Q: What does DD-r2SCANH give for an I substitutional on Cl in KAuCl₂ (#194) (1 out of 16)?
A: The theoretical maximum bandgap in the neighbourhood of the Fermi energy is 6.727 eV and the theoretical gap between the highest occupied and lowest unoccupied levels is 6.727 eV.

Task: estimate the HISS result for ordered ZnSe<sub>0.2</sub>Te<sub>0.8</sub> (I-4m2).
Answer: theoretical direct gap E<sub>g</sub>,dir 2.389 eV and orientationally averaged effective hole mass (harmonic average) 0.274 m_0

Q: What does r²SCAN give for Pt substituting for Pd (site 2 of 5) in HfPd12In3 (P4/mmm) (1 in 24)?
A: The cell length a is 3.992 Å, the c-axis lattice parameter is 16.02 Å, the average distance from the dopant site to its 12 nearest neighbors is 2.827 Å and the change in cell volume per atom is 0.023 %.

Experimentally, YCuO2 (phase not stated) has an optical gap of 3.5 eV.
Q: What does GW (G0W0@PBEsol) give for 2H-YCuO2 (P63/mmc)?
A: The theoretical band gap E<sub>g</sub> is 3.79 eV.

Q: What does r²SCAN give for a neutral O vacancy in PbPoMnO6 (P312) (27-atom cell, from the pure elements)?
A: The defect formation energy is 1.25 eV.

Task: estimate the GGA-PBEsol result for neutral nitrogen in an interstitial position in Ag<sub>4</sub>Al<sub>7</sub> (P1) (33-atom cell).
Answer: DOS within ~0.4 eV of E<sub>F</sub> 0.310 states/eV per atom

Q: What does r²SCAN give for a neutral nickel-on-palladium antisite in PdNi<sub>2</sub>S<sub>4</sub> (I4<sub>1</sub>/amd) (28-atom cell)?
A: The average outward displacement of the defect's nearest neighbors is -0.117 Å and the displacement d<sub>max</sub> of the most displaced host atom is 0.120 Å.

Q: What does MS-B86bl give for a neutral barium vacancy in Ba<sub>2</sub>CdSe<sub>2</sub>F<sub>2</sub> (P-4m2) (28-atom cell) (remark: doubtful: the moment doesn't fit the electron count, so bands are partly filled on this k-mesh)?
A: The total magnetic moment per cell is 0.666 μ_B and the maximum spin magnetic moment on a single atom is 0.077 μ_B.

Q: What does HSE give for mercury-site zinc (2-fold site) in Hg<sub>3</sub>PI<sub>3</sub> (Pm) (1 in 12)?
A: The theoretical maximum bandgap in the neighbourhood of the Fermi energy is 1.735 eV and the theoretical gap between the highest occupied and lowest unoccupied levels is 1.735 eV.

Q: What does vdW-DF give for the CrRh<sub>2</sub>(001) surface (I4<sub>1</sub>/amd) (22.6 Å film)?
A: The WF is 4.60 eV.

Q: What does r2SCAN+SOC give for Ca<sub>3</sub>Y (P4/nmm)?
A: The theoretical band gap E<sub>g</sub> is 0.00 eV.

Task: estimate the PBE0 result for a neutral antimony vacancy (site 3 of 3) in Ga<sub>6</sub>AlSb<sub>7</sub> (R3) (28-atom cell) (remark: doubtful).
Answer: total magnetic moment per cell 1 μ_B

Task: estimate the PBEsol+SOC result for oxygen-site nitrogen (next to 2 Bi and 1 In) in InBiO<sub>4</sub> (P2/c) (1 in 16).
Answer: total magnetic moment per cell 1.075 μ_B, maximum spin magnetic moment on a single atom 0.613 μ_B and maximum on-site orbital magnetic moment (absolute value) 0.004 μ_B

Task: estimate the r²SCAN result for the BaMgCu<sub>2</sub>(11-20) surface (R-3m) (9.0 Å film).
Answer: specific surface energy 0.70 J/m^2

Q: What does HSE give for the PdNi<sub>4</sub>(110) surface (I4/m) (4.0 Å film)?
A: The DOS within ~0.2 eV of E<sub>F</sub> is 0.272 states/eV per atom, the electron spin polarization in an energy window around E<sub>F</sub> is -8.02 % and the maximum spin magnetic moment on a single atom is 1.024 μ_B.

Task: estimate the SOGGA result for a neutral Ru vacancy (11-fold site) in ZrRu6P4 (P-6m2) (33-atom cell, from the pure elements) (remark: doubtful: it includes the strain energy of another functional's geometry).
Answer: defect formation energy 2.08 eV

Task: estimate the GGA-PBEsol result for silicon-site bismuth (4-fold site) in Sr<sub>2</sub>Pd<sub>4</sub>ZnSi<sub>3</sub> (P-4m2) (1 in 12).
Answer: substitutional energy 0.41 eV

Q: What does MS0 give for the Ta<sub>2</sub>RuPt(100) surface (I4/mmm) (6.1 Å film)?
A: The WF is 4.67 eV.

Task: estimate the SCAN+rVV10 result for the Pb<sub>3</sub>SSe<sub>2</sub>(010) surface (C2/c) (19.2 Å film).
Answer: CBM depth below vacuum 4.20 eV

Q: What does GGA-PBEsol give for the Hf<sub>5</sub>TaFe<sub>4</sub>(110) surface (P4/mmm) (8.8 Å film)?
A: The mean nearest-neighbour distance is 2.603 Å, the separation of the film's two opposite outermost atomic planes is 6.706 Å and the minimum atomic pair distance r<sub>min</sub> is 2.506 Å.

Task: estimate the WC result for TiMo7 (R-3m).
Answer: DOS within ~0.4 eV of E<sub>F</sub> 0.552 states/eV per atom

Task: estimate the HISS result for a (10-10)-cut slab of La<sub>6</sub>GaSb<sub>2</sub> (about 15 Å thick (on the ordered crystal's own axes)).
Answer: theoretical band gap E<sub>g</sub> 0.00 eV

Q: What does r²SCAN give for Ti<sub>4</sub>CoZn<sub>3</sub> (P4/mmm)?
A: The lowest q = 0 optical phonon frequency ν<sub>opt</sub> (minus sign if imaginary) is 69.65 1/cm.

Q: What does r²SCAN give for the Nb<sub>3</sub>CN<sub>2</sub>(10-10) surface (P-62m) (4.4 Å film)?
A: The mean nearest-neighbour distance is 2.115 Å, the separation of the film's two opposite outermost atomic planes is 2.783 Å and the minimum atomic pair distance r<sub>min</sub> is 2.073 Å.